{"compound": "monoclinic hafnium(IV) oxide", "space_group": "P21/c", "system": "pair made of a scandium substitutional on hafnium and the copper interstitial, charge +1, spin 1/2, about C1 symmetry, nucleus: Cu with 4 O at 1.90 to 1.93 Å, 1 Sc at 2.51 Å and 1 Hf at 2.59 Å, part of the defect and with the most spin", "method": "DD-PBE0 on HSE06 geometries", "remark": "transition-metal guests' couplings missed their lab check; the orbital term is left out, and may be large", "⁶³Cu anisotropic hyperfine constant b (A∥ = a + 2b) [MHz]": -255}
{"compound": "wurtzite zinc monoxide", "space_group": "P63mc", "system": "pair made of a copper substitutional on zinc and a sodium substitutional on zinc, charge -1, spin 1/2, about Cs symmetry, nucleus: Cu with 4 O at 1.86 to 2.00 Å, part of the defect and with the most spin", "method": "r2SCAN on HSE06 geometries", "remark": "transition-metal guests' couplings missed their lab check; the orbital term is left out, and may be large", "⁶³Cu anisotropic hyperfine constant b (A∥ = a + 2b) [MHz]": 220}
{"compound": "alpha-quartz silicon(IV) oxide", "space_group": "P3221", "system": "pair made of a hafnium substitutional on silicon and the copper interstitial, charge 0, spin 1/2, about C1 symmetry, nucleus: Cu with 2 O at 2.14 to 2.17 Å and 1 Hf at 2.61 Å, part of the defect and with the most spin", "method": "HSE06", "remark": "transition-metal guests' couplings missed their lab check; this charge is never the stable one; the orbital term is left out, and may be large", "⁶³Cu anisotropic hyperfine constant b (A∥ = a + 2b) [MHz]": 26.6}